Simulation summary

Task: estimate the r2SCAN result for La<sub>2</sub>ScPt<sub>3</sub>Sn<sub>4</sub> in P-4m2.
Answer: nearest neighbours (Pt–Sn) 2.65 Å, nearest neighbours (Sc–Sn) 2.83 Å and nearest neighbours (La–Sn) 3.42 Å